Hf₃S₂Se₂Te₂ (space group P3m1, trigonal), under biaxial strain of -2.25% in the (0001) plane, other dimensions fixed; LDA; density of states within about 0.2 eV of the Fermi level 0.245 states/eV per atom
As₂OSeS (space group P1, triclinic), (010) in-plane biaxial strain of -0.8%; rVV10; volume 22 Å³/atom
Zn3CdO2S2 (space group C2), +2% biaxial strain in the (001) plane; GGA-PBEsol; volume 16 Å³/atom
Ta₃Mo₅ (space group Cmmm, orthorhombic); r²SCAN; density of states within about 0.2 eV of the Fermi level 0.489 states/eV per atom